With r2SCAN, we obtain for Zr_{Hf}–C_{O} in polar orthorhombic hafnium oxide (Pca2_1, orthorhombic) (charge -2, at a 4-fold site of O, C1 symmetry) an average C–Hf bond length over 3 bonds to the defect C of 2.115 Å and a total spin magnetic moment of 0 μ_B.